DFT results

Ge(100)-(2×1), with one H on each dimer atom, etch step (*Ge)2(*GeH)GeF + HF(g) + H2O(g) → (*Ge)2GeF2 + *GeH2 + H2O(g) (HF breaking the Ge-Ge dimer bond, with H2O as the proton's relay), 1.28 nm² cell
functional: transition-state theory on r²SCAN+rVV10
remark: this method missed its lab check on barriers
log10 k (k in s⁻¹, reaction from the adsorbed state, 25 °C): -9.7
log10 k (k in s⁻¹, reaction from the adsorbed state, 250 °C): -0.3

α-cristobalite SiO<sub>2</sub>(101) with 4.9 Q3 silanols (single Si-OH) per nm², reaction O-Co(C5H5)* + NH3 → O-Co(NH2)* + CpH (co-reactant's ligand exchange; following O-H* + CoCp2 → O-Co(C5H5)* + CpH; the grafted Co is bonded to one O and one OH of the surface), 1.63 nm² cell
functional: transition-state theory on HSE06-D3(BJ)//r²SCAN+rVV10
remark: r2SCAN+rVV10 missed its lab check on barriers; a spin crossing wasn't calculated; the products lie above the transition state; the reference surface isn't in its lowest form
log10 of the surface reaction rate constant in s⁻¹, starting from the adsorbed state, at 100 °C: -13.2
log10 of the surface reaction rate constant in s⁻¹, starting from the adsorbed state, at 200 °C: -8.0
log10 of the surface reaction rate constant in s⁻¹, starting from the adsorbed state, at 300 °C: -4.6
log10 of the surface reaction rate constant in s⁻¹, starting from the adsorbed state, at 400 °C: -2.2

hydroxylated α-Al2O3(0001), with 15.3 bridging OH per nm², reaction O-H* + O-AlBr2* → (O)2AlBr* + HBr (later ligand exchange; following O-H* + AlBr3 → O-AlBr2* + HBr; the grafted Al is bonded to one O and two OH of the surface), 1.37 nm² cell
functional: transition-state theory on RPBE//r²SCAN+rVV10
remark: r2SCAN+rVV10 missed its lab check on barriers
log10 of the rate constant in s⁻¹ at 100 °C: 8.4
log10 of the rate constant in s⁻¹ at 200 °C: 9.3
log10 of the rate constant in s⁻¹ at 300 °C: 9.9
log10 of the rate constant in s⁻¹ at 400 °C: 10.3

m-HfO<sub>2</sub>(001), clean surface, etch step PF3(g) → F (on 2 Hf) + PF2 (on 1 Hf and 1 O), with the surface's Hf-O parted (PF3 breaking its P-F bond), 1.06 nm² cell
functional: transition-state theory on ωB97M-V//r²SCAN+rVV10
remark: not checked against measurements; the surface is metastable, as it has a lower form
log10 of the surface reaction rate constant in s⁻¹ at 25 °C, from the adsorbed state: 11.0
log10 of the surface reaction rate constant in s⁻¹ at 250 °C, from the adsorbed state: 11.5
log10 of the surface reaction rate constant in s⁻¹ at 600 °C, from the adsorbed state: 11.8

β-Si<sub>3</sub>N<sub>4</sub>(0001) with NH<sub>2</sub> and NH coverages of 6.0 and 6.0 nm⁻², etch step (*N)2(*NH)Si(OCH3) + HF(g) → (*N)2SiF(OCH3)···*NH2 (HF adding across the Si-N back bond (to *NH)), 1.50 nm² cell
functional: transition-state theory on r²SCAN+rVV10
remark: this method missed its lab check on barriers
log10 k (k in s⁻¹, reaction from the adsorbed state, 25 °C): -13.1
log10 k (k in s⁻¹, reaction from the adsorbed state, 250 °C): -2.1
log10 k (k in s⁻¹, reaction from the adsorbed state, 600 °C): 3.7

Cl-terminated Si<sub>0.5</sub>Ge<sub>0.5</sub>(100)-(2×1) with one Cl per dimer atom, etch step (*Ge)GeCl3 → *GeCl + GeCl2(g) (GeCl2 leaving; once the site has reacted with 2 HCl), at the Ge that starts bonded to Cl at 2.15, Cl at 2.15, Cl at 2.16 and Ge at 2.49 Å, whose 2.15 Å bond breaks, whose 2.49 Å bond breaks, 1.22 nm² cell
functional: transition-state theory on RPBE//r²SCAN+rVV10
remark: r2SCAN+rVV10 missed its lab check on barriers; includes the strain of a crowded layer; one random arrangement of the alloy
log10(k/s⁻¹) for barrier crossing at 25 °C: 1.7
log10(k/s⁻¹) for barrier crossing at 250 °C: 6.7
log10(k/s⁻¹) for barrier crossing at 600 °C: 9.4